{"compound": "CsAs4F13", "space_group": "I-4", "system": "neutral fluorine monovacancy (site 2 of 4), 36-atom supercell, referenced to the pure elements", "method": "r²SCAN+D3(BJ)", "remark": "doubtful: it includes the strain energy of another functional's geometry", "energy of formation [eV]": 4.44}